* a-Zn0.8Si0.2O0.73N0.31/GaN gate stack: r2SCAN with hybrid band edges (remark: a learned potential made the glass; this method failed a lab check: barrier for electrons) ΔEc (Zn0.8Si0.2O0.73N0.31 relative to GaN) 0.16 eV
* Te in place of Ge or Si at the interface of Si0.75Ge0.25 on Si(110), 1.19×10¹⁴ per cm²: DFT (r2SCAN) (remark: the alloy is an ordered stand-in) E_rel (Ge site, Si0.75Ge0.25 interior, main interface site = 0) -0.01 eV, E_rel (Si site, Si0.75Ge0.25 interior, main interface site = 0) 0.09 eV
* 1L-HfSe2/Cu(110) interface: r2SCAN+rVV10 unrelaxed interfacial cleavage energy 0.995 J m-2, sheet-to-surface distance 2.216 Å, contact work function 4.471 eV, vacuum level shift on adding the 2D layer 0.350 eV
* ThOTe(001)/Lu2O3(110) junction: r2SCAN+rVV10 with HSE06 band edges valence band lineup (ThOTe measured from Lu2O3) 0.96 eV, conduction band lineup (ThOTe measured from Lu2O3) -4.21 eV
* Zr in place of Ti at the interface of C49-TiSi2(021) on Si(110), 1.19×10¹⁴ per cm²: hybrid DFT (HSE06) (remark: the contact is strongly strained; an idealized interface; the same calculation in r2SCAN failed its lab check) interface segregation energy relative to bulk C49-TiSi2 -0.63 eV
* CdTe(110)/AgGaSe2(101) interface: r2SCAN+rVV10 work of interfacial separation 0.51 J m-2, shortest nearest-neighbor distance across the interface 2.78 Å, interface dipole barrier -0.04 eV
* Pm-3m NdZn(110) on P-3m1 Rb2PtC2(10-10): r2SCAN+rVV10 (remark: this method failed a lab check: work of separation) work of interfacial separation 0.42 J m-2
* GaAs/AlxGa1−xAs (x = 0.5625) heterojunction on GaAs(110): HSE06 with spin–orbit coupling conduction band lineup (Al0.5625Ga0.4375As measured from GaAs) 0.317 eV, valence band lineup (GaAs measured from Al0.5625Ga0.4375As) 0.321 eV, calculated band gap of GaAs 1.304 eV, calculated band gap of Al0.5625Ga0.4375As 1.943 eV
* CoPt(001)/Bi2TeO5(100) interface: r2SCAN+rVV10 (remark: this method failed a lab check: work of separation) work of interfacial separation 1.26 J m-2
* TiN(001)/TiO2(110) (brookite structure): r2SCAN+rVV10 (remark: this method failed a lab check: a work of adhesion's change between two substrates) work of separation (WoS) 1.38 J m-2, interfacial work of adhesion (bounded above by 2γ of the metal) 1.38 J m-2, equilibrium wetting angle θeq 103 degrees
* GaN(000-1)/ScB12 interface: r2SCAN with HSE06 band edges (remark: this method failed its lab check) φBn 0.36 eV, φBp 2.79 eV
* CaF2(110)/Pd(110) interface: r2SCAN+rVV10 (remark: an idealized interface; this method failed its lab check) frozen-ion inverse interfacial capacitance 1.4 m²/F, ΔEOT in the optical (ion-clamped) limit 0.5 Å
* AlAs(001)/Ru interface: DFT (r2SCAN) interfacial energy σ 1.34 J m-2
* monolayer α-In2Se3 (tetrahedral In down) on 1T-TaSe2: r2SCAN+rVV10 unrelaxed interfacial cleavage energy 0.246 J m-2, sheet-to-surface distance 3.411 Å, contact work function 4.832 eV, vacuum level shift on adding the 2D layer 1.288 eV
* La2O2Te(101)/SnO2(110) interface: r2SCAN+rVV10 work of interfacial separation 0.98 J m-2, shortest nearest-neighbor distance across the interface 2.41 Å, interface dipole barrier -2.51 eV
* Pd3S(001)/Ba2OTe(001) interface: r2SCAN+rVV10 (remark: this method failed a lab check: work of separation) work of interfacial separation 1.07 J m-2
* Au on AlGaAs2(110): DFT (r2SCAN) interfacial energy σ 0.60 J m-2
* Cu(111) on C(110) (diamond structure): r2SCAN+rVV10 (remark: this method failed its lab check) work of separation (WoS) 3.27 J m-2, interfacial work of adhesion (bounded above by 2γ of the metal) 3.27 J m-2, equilibrium wetting angle θeq 40 degrees; vs lab value: Cu on C (diamond): work of adhesion = 0.2 J/m² (single crystal, liquid metal, approximate value)
* crystalline Ti3ScN4 on amorphous ZrO2 with 7 O/nm² between them: r2SCAN with HSE06 band edges (remark: a learned potential made the glass; doubtful) φBp 4.262 eV
* a-Ba0.8Ga0.2O0.94N0.1/GaN gate stack: r2SCAN with hybrid band edges (remark: a learned potential made the glass; this method failed a lab check: barrier for electrons) ΔEc (Ba0.8Ga0.2O0.94N0.1 relative to GaN) 0.247 eV
* Si(110)/Au interface: DFT (r2SCAN) interfacial energy σ 0.48 J m-2
* Os(0001) on BaO-ended BaTiO3(001) (cubic perovskite structure): r2SCAN+rVV10 with HSE06 band edges φBn 2.50 eV
* a-Ti0.8Al0.2O1.9/InGaAs2 gate stack: dielectric-dependent PBE0 (remark: a learned potential made the glass; this method failed its lab check) calculated Eg,ins 4.719 eV
* ZrTe2(0001)/SrCO3(001) interface: r2SCAN+rVV10 shortest nearest-neighbor distance across the interface 3.21 Å, interface dipole barrier 0.44 eV